DFT results

Compound, Space group, Case, Method, Result
Nb4CN (010), P2_1/m, 4.7 Å film, r2SCAN, mean nearest-neighbor separation 2.073 Å; vertical distance between the film's topmost and bottommost nuclei 3.042 Å; minimum interatomic distance 1.976 Å
Ti2HgSn, Pmmm, "(110) surface, 7.3 Å film", PBEsol, mean nearest-neighbor separation 2.843 Å; vertical distance between the film's topmost and bottommost nuclei 5.476 Å; minimum interatomic distance 2.781 Å
PdTe2, -, "(10-10) film, about 11 Å thick, with I for the outermost Te", PBE, mean nearest-neighbor separation 2.692 Å; distance between the outermost atomic planes 9.981 Å; separation between a replacement atom and the closest atom in the rest of the thin film 2.717 Å
SnPb2SeTe2 (10-10), P-3m1, 3.8 Å film, PBEsol, mean nearest-neighbor separation 2.905 Å; vertical distance between the film's topmost and bottommost nuclei 2.180 Å; minimum interatomic distance 2.861 Å
TaNbP2 (100), Imm2, 5.0 Å film, PBE, mean nearest-neighbor separation 2.505 Å; vertical distance between the film's topmost and bottommost nuclei 3.712 Å; minimum interatomic distance 2.493 Å
Pt2GeSi (100), Pmma, 9.8 Å film, PBEsol, mean nearest-neighbor separation 2.448 Å; vertical distance between the film's topmost and bottommost nuclei 7.657 Å; minimum interatomic distance 2.404 Å
emplectite (CuBiS2), -, "(100) surface plane, 15.4 Å film", PBEsol, mean nearest-neighbor separation 2.358 Å; vertical distance between the film's topmost and bottommost nuclei 14.04 Å; minimum interatomic distance 2.219 Å
In3AlGa2Se6, -, nanosheet, PBEsol, mean nearest-neighbor separation 2.543 Å; distance between the outermost atomic planes 5.102 Å; unit-cell parameter a 6.685 Å; mean nearest-neighbour (NN) distance of gallium for a coordination number of 4 2.536 Å; mean nearest-neighbour (NN) distance of aluminum for a coordination number of 4 2.511 Å
Hg5Se2Te3 (100), C2, 15.4 Å film, PBE, mean nearest-neighbor separation 2.670 Å; vertical distance between the film's topmost and bottommost nuclei 14.91 Å; minimum interatomic distance 2.457 Å
Bi6Se2STe6, -, nanosheet, PBEsol, mean nearest-neighbor separation 3.023 Å; distance between the outermost atomic planes 7.139 Å; unit-cell parameter a 7.360 Å; mean nearest-neighbour (NN) distance of selenium for a coordination number of 6 3.058 Å; mean nearest-neighbour (NN) distance of sulfur for a coordination number of 6 3.014 Å
In2AlP2As (11-20), P3m1, 4.2 Å film, PBE, mean nearest-neighbor separation 2.438 Å; vertical distance between the film's topmost and bottommost nuclei 2.967 Å; minimum interatomic distance 2.308 Å
SrGeMoO6 (11-20), P312, 7.7 Å film, PBE, mean nearest-neighbor separation 1.898 Å; vertical distance between the film's topmost and bottommost nuclei 7.398 Å; minimum interatomic distance 1.713 Å
ZrTiSi2, P21/m, "(010) surface, 7.4 Å film", PBEsol, mean nearest-neighbor separation 2.495 Å; vertical distance between the film's topmost and bottommost nuclei 5.713 Å; minimum interatomic distance 2.373 Å
1T-HfSe2, P-3m1, "nanosheet, 2 layers", PBE+D3(BJ), mean nearest-neighbor separation 2.669 Å; distance between the outermost atomic planes 9.274 Å; average layer spacing d_avg 6.105 Å
ZrPtSi (001), Pnma, 11.3 Å film, PBEsol, mean nearest-neighbor separation 2.553 Å; vertical distance between the film's topmost and bottommost nuclei 9.951 Å; minimum interatomic distance 2.416 Å
RbYS2 (11-20), R-3m, 4.1 Å film, r2SCAN, mean nearest-neighbor separation 2.789 Å; vertical distance between the film's topmost and bottommost nuclei 2.597 Å; minimum interatomic distance 2.592 Å
W2Mo (001), I4/mmm, 4.7 Å film, PBEsol, mean nearest-neighbor separation 2.644 Å; vertical distance between the film's topmost and bottommost nuclei 2.860 Å; minimum interatomic distance 2.644 Å
In3AlGa2N6 (10-10), P31m, 10.1 Å film, PBE, mean nearest-neighbor separation 1.968 Å; vertical distance between the film's topmost and bottommost nuclei 8.863 Å; minimum interatomic distance 1.871 Å
Cd2SeTe (11-20), P3m1, 4.4 Å film, PBEsol, mean nearest-neighbor separation 2.614 Å; vertical distance between the film's topmost and bottommost nuclei 2.982 Å; minimum interatomic distance 2.566 Å
MoNiSi (110), F-43m, 7.9 Å film, PBE, mean nearest-neighbor separation 2.384 Å; vertical distance between the film's topmost and bottommost nuclei 5.957 Å; minimum interatomic distance 2.329 Å
NiSnAs2 (11-20), R3m, 8.0 Å film, PBE, mean nearest-neighbor separation 2.457 Å; vertical distance between the film's topmost and bottommost nuclei 5.846 Å; minimum interatomic distance 2.304 Å
TlAs, -, "(110) film, about 9 Å thick, with P for the outermost As", PBE, mean nearest-neighbor separation 2.660 Å; distance between the outermost atomic planes 7.021 Å; separation between a replacement atom and the closest atom in the rest of the thin film 2.637 Å
fcc Co (001), -, 5.3 Å film, PBE, mean nearest-neighbor separation 2.461 Å; vertical distance between the film's topmost and bottommost nuclei 3.440 Å; minimum interatomic distance 2.461 Å
GaBP2 (11-20), P3m1, 8.8 Å film, PBE, mean nearest-neighbor separation 2.050 Å; vertical distance between the film's topmost and bottommost nuclei 7.775 Å; minimum interatomic distance 1.906 Å
SnGe3SSe3, R3m, "sheet, 1 layer", rev-vdW-DF2, mean nearest-neighbor separation 2.612 Å; distance between the outermost atomic planes 13.24 Å; unit-cell parameter a 3.792 Å
FeB-type TiSi, Pnma, "(001) surface, 5.0 Å film", PBE, mean nearest-neighbor separation 2.472 Å; vertical distance between the film's topmost and bottommost nuclei 4.351 Å; minimum interatomic distance 2.386 Å
tetragonal Pt2Si (100), -, 4.0 Å film, PBE, mean nearest-neighbor separation 2.432 Å; vertical distance between the film's topmost and bottommost nuclei 1.983 Å; minimum interatomic distance 2.432 Å
GeTe, -, "(10-10) film, about 7 Å thick, with Se for the outermost Te", PBEsol, mean nearest-neighbor separation 2.737 Å; distance between the outermost atomic planes 5.434 Å; separation between a replacement atom and the closest atom in the rest of the thin film 2.729 Å
ZrO2, -, "film with its surfaces parallel to the (010) planes, about 8 Å thick, with Ti for the outermost Zr", PBE, mean nearest-neighbor separation 1.958 Å; distance between the outermost atomic planes 6.658 Å; separation between a replacement atom and the closest atom in the rest of the thin film 1.795 Å
Te8S (100), C2, 14.7 Å film, PBEsol, mean nearest-neighbor separation 2.729 Å; vertical distance between the film's topmost and bottommost nuclei 13.08 Å; minimum interatomic distance 2.415 Å
Ti3CN2 (10-10), P-3m1, 5.2 Å film, PBEsol, mean nearest-neighbor separation 1.923 Å; vertical distance between the film's topmost and bottommost nuclei 3.979 Å; minimum interatomic distance 1.893 Å
PtSTe, P3m1, "nanosheet, 4 layers", PBE+D3(BJ), mean nearest-neighbor separation 2.537 Å; distance between the outermost atomic planes 16.95 Å; average layer spacing d_avg 4.777 Å